Calculated properties

DFT (r2SCAN) gives LiAg₄Sb (space group #65) a shear modulus G of 23 GPa and a Young modulus of 64 GPa.
DFT (r2SCAN) predicts that PdSn₃ (space group #64) has a shear modulus G of 31 GPa and a Young modulus of 81 GPa.
r²SCAN+U gives Li5Mn2Fe3O10 (space group P-1) a shear modulus G of 76 GPa and a Young modulus of 191 GPa.
r²SCAN+rVV10 gives BaCuScTe3 (space group Cmcm) a shear modulus G of 26 GPa and a Young modulus of 65 GPa.
r²SCAN+rVV10 gives Zr₅As₂Te₄ (space group #166) a shear modulus G of 33 GPa and a Young modulus of 85 GPa.
r²SCAN+rVV10 gives PdPt2Te6 (space group P-31m) a shear modulus G of 33 GPa and a Young modulus of 84 GPa.
r²SCAN+U+rVV10 predicts that V₃MoO₆ (space group #146) has a shear modulus G of 60 GPa and a Young modulus of 166 GPa.
r²SCAN+rVV10 predicts that Hf₅Al₃C (space group #193) has a shear modulus G of 84 GPa and a Young modulus of 205 GPa.